At the PBEsol on r2SCAN geometries level, an Y atom dissolved interstitially in amorphous W<sub>39</sub>Si<sub>23</sub>N<sub>38</sub> (initial guess: largest voids, structure relaxed, mean across sites) (remark: not checked against measurements; a learned potential made the glass; an estimate, as the glass settled further at some sites; the glass settled further at some sites) shows an E<sub>sol</sub> vs. bulk Y of -2.52 eV.
At the HSE06 on r2SCAN geometries level, an Mg atom dissolved interstitially in amorphous ZrSiO<sub>4</sub> (charge state +2, E<sub>F</sub> at midgap, averaged over the lowest-energy site of each cell) (remark: not checked against measurements; a learned potential made the glass) shows a formation energy with μ_Mg set to the energy of an isolated Mg atom of -5.47 eV.
According to PBEsol on r2SCAN geometries, Bi on the Ti site (Bi<sub>Ti</sub>) in titanium disilicide (Fddd, #70) (remark: not checked against measurements) has a dissolution energy of Bi with elemental bulk Bi and Ti as reference states of 5.93 eV.
According to optB86b-vdW on r2SCAN geometries, vanadium on the Ta site in tantalum hemicarbide (P-3m1, #164) (remark: not checked against measurements) has a dissolution energy of V with elemental bulk V and Ta as reference states of 0.50 eV.
At the r2SCAN level, Re on the Al site (Re<sub>Al</sub>) in AlMo<sub>3</sub> (Pm-3n, #223) (chemical-potential range limited by precipitation of the pure elements or by vacancies forming spontaneously, without other compounds as competing phases) (remark: not checked against measurements) shows a defect formation energy of dissolved Re, Mo-rich chemical potentials, bulk Re reference of 0.64 eV and a defect formation energy of dissolved Re, Al-rich chemical potentials, bulk Re reference of 1.66 eV.
According to RPBE on r2SCAN geometries, a substitutional Fe impurity (Fe<sub>Re</sub>) in rhenium (P6<sub>3</sub>/mmc, #194) (remark: not checked against measurements) has an E<sub>sol</sub>(Fe) vs. bulk Fe of 0.28 eV.
At the rev-vdW-DF2 on r2SCAN+rVV10 geometries level, one Kr atom in amorphous phase of Nb<sub>2</sub>O<sub>5</sub> (lowest-energy interstitial site of one cell, centre 2.92 Å from the nearest pristine host atom, shortest contact with the host Kr···O 3.17 Å) (remark: not checked against measurements; a learned potential made the glass; bonds of the glass change) shows an E<sub>sol</sub> (vs. free gas, < 0 if bound) of -0.24 eV.
At the HSE06 on r2SCAN geometries level, an extra Ti atom in amorphous HfAl2O5 (charge 0, mean over cells' lowest sites) (remark: not checked against measurements; a learned potential made the glass; an electronic state is unsure; the glass settled further in some cells) shows a formation energy with μ_Ti set to the energy of an isolated Ti atom of -2.95 eV.